Calculated properties

Calculations on the (010) face of potassium pentazolate (KN₅) [No. 62] with r²SCAN yield a surface energy per unit area of 0.02 J/m^2. With r²SCAN, we obtain for the (011̄2) face of In₃Ni₂ [No. 164] (treated as non-magnetic) a surface energy per unit area of 1.18 J/m^2.